{"formula": "CoSb(PO4)2", "sg": "P-1", "xc": "r2SCAN+U", "a-axis hole effective mass [m_0]": 8.3}